Formula	Symmetry	System	Theory	Remark	Result
ZrSi2	Cmcm	interstitial H, most stable site, H taken from H2 gas	PBEsol on rescaled r2SCAN geometries	not checked against measurements	solution energy without ZPE correction 0.86 eV; dissolution energy with r2SCAN zero-point correction 0.92 eV
amorphous In-Ga-Zn oxide (In:Ga:Zn = 1:2:1)	-	O atom (neighbours Ga at 1.85 Å (which has 4 O), Ga at 1.86 Å (3 O), Zn at 2.02 Å (4 O); 3.07 Å from the defect) at an O vacancy (charge +1; the missing O was bonded to 3 Ga; nearest metals Ga at 1.7 Å, Ga at 2.7 Å, Ga at 3.2 Å, Zn at 3.3 Å and Zn at 3.4 Å)	LAK on r2SCAN geometries	not checked against measurements; a learned potential made the glass; this form is never the stable one in HSE06	¹⁷O a_iso -66.9 MHz; smallest-magnitude ¹⁷O A-tensor principal component -53.8 MHz; intermediate-magnitude principal component of the oxygen-17 hyperfine interaction -54.1 MHz; largest-magnitude principal component of the oxygen-17 hyperfine interaction -92.7 MHz
single-layer GeSe with the SnS-type structure	-	at +2% biaxial strain, in a form with no polar shift, on the polar form's lattice	r2SCAN+rVV10	not checked against measurements	energy measured from that of the polar phase 651.11 meV per 4-atom cell
reaction Ru(EtCp)2(g) + 28 N2O(g) → Ru(s) + 14 CO2(g) + 9 H2(g) + 28 N2(g)	-	-	r2SCAN+rVV10//rev-vdW-DF2	this method missed its lab check, putting depositions too far uphill	ZPE-uncorrected reaction energy (electronic energies only) -64.43 eV; reaction Gibbs energy at 200 °C with all gaseous species at partial pressures of 1 bar -82.02 eV; reaction Gibbs energy at 300 °C with all gaseous species at partial pressures of 1 bar -85.09 eV; reaction Gibbs energy at 400 °C with all gaseous species at partial pressures of 1 bar -88.23 eV
anatase-type TiO2	-	(100) film at -0.5% biaxial strain, space group Imma, the ideal anatase cell's axes	r2SCAN+rVV10	this method missed its lab check; r2SCAN+rVV10 missed a lab check of how strain shifts anatase's soft mode	ω_soft (E ∥ a) 230 cm^-1; soft-mode wavenumber along b 251 cm^-1; soft-mode frequency (E ∥ c) 345 cm^-1; relative contribution of the soft mode to the lattice dielectric constant along a 0.84; soft-mode fraction of the ionic dielectric tensor component ε_ion,bb 0.78; proportion of the ionic dielectric response along c arising from the soft phonon 1
gas-phase dissociative electron attachment e⁻ + SeMe(vinyl) → SeMe⁻ + C2H3	-	-	B2GP-PLYP-D3(BJ)//ωB97X-D3(BJ)	not checked against measurements	thermochemical threshold at 0 K 1.45 eV
polar orthorhombic Hf0.5Zr0.5O2 (space group 29) with cation-site Sb at 6.25% and compensating O vacancies on 1.56% of the O sublattice	-	stress-free, one quasi-random Hf15Zr15Sb2O63 cell, uniform polarization reversal with oxygen crossing the cation planes, through Pbcm	HSE06 on r2SCAN+rVV10 geometries	-	computed energy band gap (at the transition state) 3.5 eV
β-Si3N4(0001) with 6.0 NH2 and 6.0 NH per nm²	-	reaction N-SiHCl2* + NH3 → N-SiHCl(NH2)* + HCl (co-reactant's ligand exchange; following N-H* + SiHCl3 → N-SiHCl2* + HCl; the grafted Si is bonded to one NH of the surface), 1.50 nm² cell	transition-state theory on RPBE//r2SCAN+rVV10	r2SCAN+rVV10 missed its lab check on barriers; the products lie above the transition state	decadic logarithm of the rate per available site in 1/s, from the gas phase over the barrier, at 1 Torr and 100 °C -2.7; decadic logarithm of the rate per available site in 1/s, from the gas phase over the barrier, at 1 Torr and 200 °C -1.7; decadic logarithm of the rate per available site in 1/s, from the gas phase over the barrier, at 1 Torr and 300 °C -1.0; decadic logarithm of the rate per available site in 1/s, from the gas phase over the barrier, at 1 Torr and 400 °C -0.5